Relaxed structures from a DFT study of SiHCl2 adsorbed on Si-terminated C54-TiSi2(111) precovered with 3.9 (Cp) per nm²

They can include metastable forms and reference structures, such as a clean host or a free molecule. Learned potentials proposed many of the starting structures, and made any amorphous part.

A slab (C35Cl2H36Si65Ti32), relaxed in rev-vdW-DF2 with the first 40 atoms held:
170
Lattice="13.9682 0 0 -5.9337 13.0041 0 0 0 25" pbc="T T F"
Si 10.981 0.555 6
Si 1.509 2.181 6
Si 6.006 3.806 6
Si 10.502 5.432 6
Si 1.03 7.057 6
Si 5.526 8.683 6
Si -3.946 10.308 6
Si 0.551 11.934 6
Si 8.08 1.548 6.934
Si -1.392 3.174 6.934
Si 3.104 4.799 6.934
Si 7.601 6.425 6.934
Si -1.871 8.05 6.934
Si 2.625 9.676 6.934
Si 7.122 11.301 6.934
Si -2.35 12.927 6.934
Ti 13.449 0.798 7.256
Ti 3.977 2.423 7.256
Ti 8.473 4.049 7.256
Ti -0.999 5.674 7.256
Ti 3.498 7.3 7.256
Ti 7.994 8.925 7.256
Ti -1.478 10.551 7.256
Ti 3.019 12.176 7.256
Ti 6.051 0.165 8.19
Ti 10.548 1.791 8.19
Ti 1.076 3.416 8.19
Ti 5.572 5.042 8.19
Ti 10.068 6.667 8.19
Ti 0.597 8.293 8.19
Ti 5.093 9.918 8.19
Ti -4.379 11.544 8.19
Si 1.948 1.04 8.512
Si 6.445 2.666 8.512
Si 10.941 4.291 8.512
Si 1.469 5.917 8.512
Si 5.965 7.542 8.512
Si -3.506 9.168 8.512
Si 0.99 10.793 8.512
Si 5.486 12.419 8.512
Si 8.493 0.465 9.444
Si 12.994 2.09 9.445
Si 3.519 3.718 9.447
Si 8.035 5.345 9.443
Si -1.46 6.971 9.445
Si 3.031 8.576 9.448
Si 7.54 10.215 9.453
Si -1.937 11.832 9.453
Si 4.349 1.285 9.746
Si 8.842 2.938 9.735
Si -0.641 4.548 9.708
Si 3.869 6.169 9.726
Si 8.367 7.798 9.747
Si -1.096 9.414 9.726
Si 3.39 11.03 9.725
Si 7.891 12.679 9.755
Si 5.956 3.908 10.514
Si 10.949 0.663 10.587
Si 1.464 2.28 10.594
Si 10.427 5.559 10.58
Si 0.935 7.171 10.563
Si 5.488 8.811 10.562
Si -4.022 10.417 10.584
Si 0.475 12.037 10.587
Ti 6.837 1.506 11.123
Ti 11.31 3.152 11.11
Ti 6.347 6.384 11.125
Ti -3.593 12.878 11.146
Ti 1.83 4.785 11.163
Ti -3.127 8.046 11.151
Ti 1.387 9.643 11.183
Ti 5.882 11.292 11.15
Ti -1.078 5.776 11.889
Ti 3.401 7.384 11.88
Ti -1.549 10.625 11.882
Ti 2.924 12.235 11.87
Ti 13.324 0.872 12.016
Ti 3.866 2.451 11.989
Ti 8.428 4.09 12.037
Ti 7.948 8.967 11.963
Si -0.211 3.418 12.119
Si 9.351 1.679 12.151
Si 4.231 5.043 12.215
Si -0.672 8.257 12.218
Si 3.838 9.896 12.244
Si 8.366 11.483 12.237
Si 4.821 0.101 12.277
Si 8.857 6.596 12.288
Si 6.049 3.593 12.854
Si 5.574 8.321 12.909
Si 1.598 1.913 13.04
Si 10.679 5.126 13.051
Si 1.147 6.816 13.065
Si -3.818 9.978 13.1
Si 0.655 11.568 13.129
Si 11.051 0.233 13.196
H 13.335 0.916 14.088
H 7.899 8.714 14.146
H 8.599 2.84 14.261
C 6.799 8.711 14.391
C 0.372 1.32 14.473
Si 4.264 1.95 14.489
C 8.937 3.798 14.653
H 6.432 10.898 14.717
H 11.136 3.418 14.83
C 10.342 4.174 14.835
H 6.557 6.522 14.962
C 0.989 7.033 14.997
H 0.943 8.142 14.983
C -3.364 10.143 15.029
H -2.871 11.134 15.036
H 4.369 11.803 15.033
H -4.542 12.371 14.954
H 8.681 0.943 15.125
H -0.34 3.412 15.065
H -1.234 6.587 15.095
H -1.449 8.914 15.064
C 6.259 9.888 15.075
H 2.763 10.029 15.096
C 1.034 11.533 15.066
H 1.621 12.466 15.138
C 4.738 12.841 15.124
H 3.733 0.76 15.219
C 6.321 7.556 15.193
C 1.069 0.333 15.32
Cl 6.289 1.874 15.277
C 0.15 2.488 15.364
C 8.158 4.679 15.394
H 7.075 4.623 15.485
C -0.25 6.413 15.526
C -2.434 9.079 15.491
C 9.644 0.792 15.603
C 1.834 10.375 15.55
Cl 3.613 3.587 15.666
C 10.324 5.275 15.775
H 3.11 6.812 15.779
C 2.059 6.548 15.89
H 8.572 10.681 15.949
C -4.516 10.044 15.969
C -0.117 11.595 16.007
H -0.898 12.35 15.966
C 11.783 0.004 16.097
C 9.009 5.604 16.061
H 11.206 5.783 16.148
H 6.782 12.449 16.093
C 5.55 8.042 16.223
C 5.514 9.479 16.152
C 1.271 0.88 16.556
C 0.705 2.206 16.58
C 0.072 5.658 16.616
C -2.98 8.451 16.566
C 10.116 1.461 16.691
H 8.677 6.433 16.682
C 1.226 9.858 16.657
C 1.502 5.751 16.846
H 4.963 10.13 16.831
C 9.692 9.039 16.854
C 0.019 10.611 16.936
C 11.445 0.971 16.996
H 5.038 7.436 16.969
H 9.589 2.244 17.236
H -0.622 5.073 17.221
H -2.503 7.669 17.155
H 1.579 9.006 17.239
H 1.806 0.408 17.381
H 0.746 2.884 17.431
H 2.038 5.243 17.648
H 9.026 8.735 17.662
H 12.071 1.322 17.815
H -0.667 10.408 17.757

A slab (C35Cl2H36Si65Ti32), relaxed in rev-vdW-DF2 with the first 40 atoms held:
170
Lattice="13.9682 0 0 -5.9337 13.0041 0 0 0 25" pbc="T T F"
Si 10.981 0.555 6
Si 1.509 2.181 6
Si 6.006 3.806 6
Si 10.502 5.432 6
Si 1.03 7.057 6
Si 5.526 8.683 6
Si -3.946 10.308 6
Si 0.551 11.934 6
Si 8.08 1.548 6.934
Si -1.392 3.174 6.934
Si 3.104 4.799 6.934
Si 7.601 6.425 6.934
Si -1.871 8.05 6.934
Si 2.625 9.676 6.934
Si 7.122 11.301 6.934
Si -2.35 12.927 6.934
Ti 13.449 0.798 7.256
Ti 3.977 2.423 7.256
Ti 8.473 4.049 7.256
Ti -0.999 5.674 7.256
Ti 3.498 7.3 7.256
Ti 7.994 8.925 7.256
Ti -1.478 10.551 7.256
Ti 3.019 12.176 7.256
Ti 6.051 0.165 8.19
Ti 10.548 1.791 8.19
Ti 1.076 3.416 8.19
Ti 5.572 5.042 8.19
Ti 10.068 6.667 8.19
Ti 0.597 8.293 8.19
Ti 5.093 9.918 8.19
Ti -4.379 11.544 8.19
Si 1.948 1.04 8.512
Si 6.445 2.666 8.512
Si 10.941 4.291 8.512
Si 1.469 5.917 8.512
Si 5.965 7.542 8.512
Si -3.506 9.168 8.512
Si 0.99 10.793 8.512
Si 5.486 12.419 8.512
Si 8.494 0.483 9.428
Si 13 2.086 9.438
Si 3.519 3.732 9.426
Si 8.033 5.348 9.442
Si -1.456 6.966 9.446
Si 3.04 8.612 9.435
Si 7.549 10.201 9.445
Si -1.93 11.835 9.452
Si 4.344 1.289 9.738
Si 8.848 2.941 9.741
Si -0.639 4.545 9.686
Si 3.873 6.2 9.744
Si -1.101 9.424 9.737
Si 3.386 11.079 9.742
Si 7.896 12.659 9.734
Si 8.384 7.793 9.753
Si 5.982 3.926 10.507
Si 10.956 0.675 10.563
Si 1.462 2.268 10.581
Si 10.41 5.556 10.561
Si 0.999 7.171 10.591
Si 5.507 8.773 10.59
Si -3.993 10.399 10.61
Si 0.502 12.047 10.588
Ti 6.826 1.509 11.1
Ti 11.315 3.157 11.088
Ti 1.833 4.76 11.105
Ti 1.375 9.65 11.116
Ti 5.888 11.268 11.096
Ti -3.61 12.874 11.124
Ti 6.372 6.374 11.155
Ti -3.11 8.017 11.173
Ti -1.092 5.733 11.868
Ti 7.873 8.956 11.935
Ti 13.372 0.853 11.965
Ti 3.83 2.441 11.986
Ti 8.41 4.073 12.042
Ti 3.392 7.365 12.018
Ti -1.582 10.55 11.994
Si -0.192 3.393 12.085
Si 4.253 4.995 12.131
Si 3.883 9.858 12.089
Ti 2.893 12.207 12.069
Si 4.787 0.106 12.228
Si 9.381 1.69 12.186
Si -0.568 8.17 12.21
Si 8.397 11.439 12.235
Si 8.846 6.603 12.316
Si 6.037 3.503 12.839
Si 11.132 0.165 13.025
Si 1.557 1.872 13.049
Si 10.658 5.108 13.009
Si 1.141 6.616 13.149
Si 5.617 8.346 13.098
Si 0.568 11.572 13.075
Si -3.862 9.886 13.186
H 13.302 0.826 14.01
H 3.401 7.241 14.107
H -1.262 10.074 14.133
H 3.096 11.092 14.306
C 0.279 1.299 14.472
Si 4.087 1.99 14.507
C 4.428 7.564 14.493
H 8.779 2.698 14.562
H 1.125 8.853 14.639
C -0.349 10.6 14.552
C 8.988 3.753 14.719
H 1.344 4.856 14.73
C 3.538 11.995 14.737
H -0.577 3.382 14.844
H 5.346 5.526 14.778
H -1.256 5.582 14.834
H 5.721 11.474 14.795
C 4.975 12.278 14.84
C 10.324 4.322 14.898
C 0.992 5.876 14.982
H 11.202 3.69 15.072
C 8.067 4.712 15.146
H 3.508 0.799 15.195
H 6.996 4.557 15.209
C 5.168 6.509 15.2
C 0.66 9.691 15.153
C -3.867 9.993 15.161
H -3.422 11.006 15.241
H -4.717 12.389 15.232
C -0.098 2.501 15.262
H 3.814 9.608 15.309
Cl 6.094 1.938 15.352
C -0.418 5.928 15.437
H 7.874 10.472 15.414
C 0.862 0.379 15.471
C 10.123 5.62 15.508
C 4.354 8.681 15.467
C 2.858 12.938 15.494
H 7.713 0 15.595
C 8.762 5.871 15.583
C -0.681 11.549 15.635
H -1.423 12.337 15.553
Cl 3.352 3.544 15.747
C 11.019 0.383 15.772
H 10.908 6.327 15.755
C 8.744 9.926 15.775
H 8.302 6.804 15.897
H -1.985 8.877 15.853
C -3.05 9.063 15.99
C 9.742 0.788 16.125
H 11.956 0.83 16.101
C 1.756 6.454 16.116
H 2.841 6.492 16.178
C 5.55 6.98 16.428
C 0.933 10.127 16.419
C 0.283 2.311 16.558
C 5.05 8.322 16.591
C 0.873 0.997 16.689
C -0.47 6.508 16.669
C 0.1 11.265 16.721
H 9.498 1.627 16.776
C 8.785 9.082 16.84
C -3.835 8.561 16.982
C 0.883 6.814 17.096
H 1.676 9.692 17.086
H 6.137 6.431 17.165
H -1.367 6.704 17.256
H 0.183 3.043 17.359
H 7.945 8.83 17.487
H 5.202 8.952 17.467
H 1.281 0.579 17.609
H 0.107 11.822 17.658
H -3.517 7.873 17.766
H 1.147 7.247 18.061

A slab (C35Cl2H36Si65Ti32), relaxed in rev-vdW-DF2 with the first 40 atoms held:
170
Lattice="13.9682 0 0 -5.9337 13.0041 0 0 0 25" pbc="T T F"
Si 10.981 0.555 6
Si 1.509 2.181 6
Si 6.006 3.806 6
Si 10.502 5.432 6
Si 1.03 7.057 6
Si 5.526 8.683 6
Si -3.946 10.308 6
Si 0.551 11.934 6
Si 8.08 1.548 6.934
Si -1.392 3.174 6.934
Si 3.104 4.799 6.934
Si 7.601 6.425 6.934
Si -1.871 8.05 6.934
Si 2.625 9.676 6.934
Si 7.122 11.301 6.934
Si -2.35 12.927 6.934
Ti 13.449 0.798 7.256
Ti 3.977 2.423 7.256
Ti 8.473 4.049 7.256
Ti -0.999 5.674 7.256
Ti 3.498 7.3 7.256
Ti 7.994 8.925 7.256
Ti -1.478 10.551 7.256
Ti 3.019 12.176 7.256
Ti 6.051 0.165 8.19
Ti 10.548 1.791 8.19
Ti 1.076 3.416 8.19
Ti 5.572 5.042 8.19
Ti 10.068 6.667 8.19
Ti 0.597 8.293 8.19
Ti 5.093 9.918 8.19
Ti -4.379 11.544 8.19
Si 1.948 1.04 8.512
Si 6.445 2.666 8.512
Si 10.941 4.291 8.512
Si 1.469 5.917 8.512
Si 5.965 7.542 8.512
Si -3.506 9.168 8.512
Si 0.99 10.793 8.512
Si 5.486 12.419 8.512
Si 8.491 0.469 9.438
Si 12.993 2.09 9.444
Si 3.514 3.73 9.442
Si 8.042 5.346 9.446
Si -1.447 6.965 9.452
Si 3.047 8.596 9.456
Si 7.538 10.209 9.455
Si -1.944 11.834 9.45
Si 4.342 1.292 9.743
Si 8.848 2.934 9.74
Si -0.635 4.547 9.716
Si 3.873 6.195 9.745
Si 8.376 7.799 9.741
Si -1.1 9.411 9.728
Si 3.395 11.042 9.72
Si 7.893 12.669 9.735
Si 5.997 3.921 10.515
Si 10.944 0.658 10.584
Si 1.455 2.278 10.591
Si 10.429 5.558 10.568
Si 0.982 7.181 10.585
Si 5.484 8.791 10.599
Si -4.015 10.41 10.59
Si 0.459 12.031 10.561
Ti 6.831 1.485 11.132
Ti 11.318 3.142 11.126
Ti 6.375 6.382 11.139
Ti -3.604 12.876 11.129
Ti 1.829 4.775 11.157
Ti -3.114 8.036 11.155
Ti 1.384 9.663 11.181
Ti 5.888 11.285 11.154
Ti -1.067 5.764 11.918
Ti 7.888 8.961 11.924
Ti -1.572 10.611 11.892
Ti 2.959 12.24 11.885
Ti 13.349 0.853 11.963
Ti 3.835 2.435 11.996
Ti 8.399 4.097 12.034
Ti 3.428 7.381 12.011
Si -0.192 3.398 12.129
Si 4.274 4.997 12.135
Si 9.328 1.702 12.156
Si -0.637 8.254 12.212
Si 3.884 9.893 12.183
Si 8.388 11.448 12.241
Si 4.772 0.099 12.254
Si 8.856 6.617 12.306
Si 6.03 3.482 12.852
Si 1.574 1.886 13.047
Si 10.657 5.111 13.013
Si 0.64 11.656 13.048
Si 1.141 6.802 13.131
Si 5.658 8.328 13.081
Si -3.855 9.903 13.12
Si 11.053 0.295 13.183
H 13.408 0.722 13.975
H 3.378 7.513 14.189
H 8.574 2.833 14.392
C 0.361 1.227 14.451
Si 4.134 1.865 14.503
C 4.458 7.558 14.522
C 8.872 3.854 14.62
H -1.455 6.643 14.77
C 10.239 4.294 14.893
H 4.781 5.361 14.926
H 3.203 11.1 14.864
H -0.547 3.252 14.994
H 11.07 3.598 15.043
H 6.932 4.851 14.997
C 8.014 4.875 15.04
C 1.05 11.785 14.975
H -4.556 12.303 15.027
C 0.772 6.957 15.075
H 0.786 8.065 15.094
C -3.59 10.018 15.071
H -3.172 11.044 15.11
H 1.234 12.867 15.069
C 11.143 0.422 15.156
H 3.779 0.564 15.157
C 4.966 6.388 15.232
H 4.594 9.752 15.187
H 11.873 1.256 15.252
C -0.092 2.327 15.343
C -0.562 6.358 15.323
H -1.593 8.965 15.332
C 2.213 10.93 15.281
C 0.978 0.243 15.367
Cl 6.143 2.096 15.369
C 4.849 8.714 15.374
H 6.64 11.67 15.44
C 10.117 5.566 15.562
C 8.78 5.938 15.579
C -2.612 9.085 15.687
H 8.221 10.395 15.746
H 9.304 1.61 15.827
Cl 3.196 3.293 15.754
C -0.036 11.256 15.831
C 5.753 12.192 15.792
H 10.941 6.171 15.92
H 8.387 6.891 15.925
C 9.158 9.873 15.916
H -1.035 11.684 15.889
C 9.942 0.743 15.973
C 1.642 6.351 16.101
H 2.694 6.581 16.248
C 1.843 9.982 16.19
C -0.461 5.474 16.362
C 5.625 6.802 16.365
C 5.573 8.232 16.442
C 0.449 10.19 16.535
C 0.911 0.722 16.642
C 0.252 2.007 16.625
H 2.486 9.213 16.617
H -1.268 4.867 16.774
C 0.9 5.48 16.848
C -3.176 8.515 16.785
C 9.426 8.994 16.919
C 4.975 11.87 16.863
C 3.902 12.838 16.981
H 6.12 6.149 17.083
H 6.039 8.841 17.216
H -0.111 9.589 17.25
H 1.301 0.225 17.53
H 0.085 2.631 17.503
H -2.687 7.818 17.465
H 5.119 11.022 17.531
H 1.274 4.881 17.677
H 8.734 8.688 17.704
H 3.131 12.825 17.75

A slab (C35Cl2H36Si65Ti32), relaxed in rev-vdW-DF2 with the first 40 atoms held:
170
Lattice="13.9682 0 0 -5.9337 13.0041 0 0 0 25" pbc="T T F"
Si 10.981 0.555 6
Si 1.509 2.181 6
Si 6.006 3.806 6
Si 10.502 5.432 6
Si 1.03 7.057 6
Si 5.526 8.683 6
Si -3.946 10.308 6
Si 0.551 11.934 6
Si 8.08 1.548 6.934
Si -1.392 3.174 6.934
Si 3.104 4.799 6.934
Si 7.601 6.425 6.934
Si -1.871 8.05 6.934
Si 2.625 9.676 6.934
Si 7.122 11.301 6.934
Si -2.35 12.927 6.934
Ti 13.449 0.798 7.256
Ti 3.977 2.423 7.256
Ti 8.473 4.049 7.256
Ti -0.999 5.674 7.256
Ti 3.498 7.3 7.256
Ti 7.994 8.925 7.256
Ti -1.478 10.551 7.256
Ti 3.019 12.176 7.256
Ti 6.051 0.165 8.19
Ti 10.548 1.791 8.19
Ti 1.076 3.416 8.19
Ti 5.572 5.042 8.19
Ti 10.068 6.667 8.19
Ti 0.597 8.293 8.19
Ti 5.093 9.918 8.19
Ti -4.379 11.544 8.19
Si 1.948 1.04 8.512
Si 6.445 2.666 8.512
Si 10.941 4.291 8.512
Si 1.469 5.917 8.512
Si 5.965 7.542 8.512
Si -3.506 9.168 8.512
Si 0.99 10.793 8.512
Si 5.486 12.419 8.512
Si 8.492 0.47 9.431
Si 12.987 2.089 9.444
Si 3.517 3.714 9.447
Si 8.043 5.347 9.444
Si 3.041 8.593 9.448
Si 7.546 10.215 9.447
Si -1.454 6.964 9.456
Si -1.946 11.829 9.452
Si 4.344 1.282 9.742
Si 8.85 2.932 9.736
Si -0.624 4.538 9.719
Si 3.864 6.188 9.741
Si 8.375 7.8 9.749
Si -1.094 9.406 9.732
Si 3.388 11.038 9.701
Si 7.885 12.688 9.76
Si 5.992 3.918 10.497
Si 10.932 0.68 10.584
Si 1.447 2.281 10.608
Si 10.419 5.566 10.558
Si 0.977 7.187 10.591
Si 5.482 8.779 10.607
Si -4 10.399 10.584
Si 0.448 12.033 10.578
Ti 6.842 1.495 11.112
Ti 11.325 3.168 11.114
Ti 1.833 4.775 11.128
Ti 6.374 6.378 11.141
Ti 5.866 11.274 11.1
Ti -3.105 8.037 11.208
Ti 1.379 9.663 11.162
Ti -3.602 12.875 11.154
Ti 2.834 12.221 11.847
Ti -1.062 5.75 11.887
Ti 7.89 8.974 11.932
Ti -1.558 10.603 11.889
Ti 3.897 2.445 11.985
Ti 8.451 4.096 12.006
Ti 3.417 7.388 12.006
Ti 13.288 0.855 12.083
Si 4.26 5.018 12.126
Si 9.366 1.671 12.209
Si -0.144 3.378 12.247
Si 3.873 9.905 12.157
Si 8.342 11.474 12.16
Si 4.804 0.086 12.261
Si 8.827 6.619 12.311
Si -0.608 8.236 12.25
Si 6.088 3.571 12.819
Si 10.671 5.172 13.011
Si 10.945 0.008 13.085
Si 1.649 1.933 13.101
Si 1.144 6.664 13.111
Si 5.657 8.378 13.1
Si -3.87 10.063 13.111
Si 0.611 11.587 13.165
H 3.456 7.316 14.132
H 7.42 12.808 14.294
Si 4.415 1.925 14.461
C 4.502 7.579 14.505
C -0.342 0.83 14.552
H 8.99 2.804 14.634
H 3.8 11.614 14.592
H 5.313 5.489 14.717
H 11.663 1.816 14.848
C 9.104 3.87 14.808
C 1.013 1.249 14.937
C 10.386 4.564 14.942
C 4.571 12.341 14.92
C 12.742 1.826 14.967
C 0.889 6.804 15.038
H -1.372 6.924 14.961
H 1.064 7.904 15.027
H 2.244 9.641 14.997
C -3.518 10.494 15.029
H -2.813 11.338 14.956
Cl 6.488 1.716 15.103
C 0.892 11.464 15.121
H 1.784 0.52 15.209
H 3.843 0.749 15.197
H 11.315 4.037 15.159
C 8.102 4.756 15.195
C 5.186 6.463 15.172
H 1.654 12.256 15.242
H 7.048 4.51 15.268
H 6.287 10.88 15.275
H 4.108 9.662 15.374
C 10.071 5.863 15.497
C -0.499 6.583 15.512
C 4.52 8.671 15.513
H -2.008 8.877 15.542
C 1.427 10.135 15.512
H 8.494 11.596 15.46
C -0.496 2.84 15.635
C 8.697 5.995 15.578
H 9.082 0.956 15.685
C 0.838 2.485 15.67
H 10.794 6.638 15.719
C -2.987 9.306 15.736
C -4.812 10.77 15.698
C 5.674 11.688 15.672
C 9.946 0.324 15.879
Cl 3.988 3.481 15.862
H 8.161 6.895 15.868
H 1.639 3.067 16.11
H -0.901 3.755 16.054
C 1.739 6.19 16.085
H 2.826 6.177 16.081
C -0.223 11.687 16.081
H -0.822 12.59 16.129
C 5.585 6.861 16.419
C 5.187 8.23 16.623
C 0.729 9.667 16.587
C 8.938 9.814 16.646
C -0.457 5.965 16.727
C -3.892 8.917 16.68
C -0.292 10.633 16.937
C 5.755 12.252 16.91
C 10.658 0.259 17.04
C 0.93 5.716 17.077
H 6.128 6.249 17.139
H 0.906 8.726 17.108
H -1.316 5.699 17.344
H 8.055 9.732 17.28
H 10.181 8.078 17.367
H 5.393 8.829 17.509
H 6.485 12.002 17.681
H -0.998 10.524 17.76
H 10.481 0.863 17.93
H 1.265 5.234 17.996
